An O atom (bonded to 2 In and 1 Zn; 2.39 Å from the defect) at interstitial H (charge -1; as H on metal; nearest metals Zn at 1.5 Å, Ga at 2.5 Å, Ga at 2.7 Å, In at 2.9 Å and Ga at 3.0 Å) in a-InGaZnO4 obtained at a quenching rate of 3 K ps⁻¹ was studied in r2SCAN (remark: such values missed their lab check; a learned potential made the glass; usually not the lowest form at this charge; includes a lasting rearrangement of the glass), where its ¹⁷O quadrupolar coupling constant C_Q equals 6.13 MHz and its asymmetry parameter of the nuclear quadrupole interaction equals 0.46.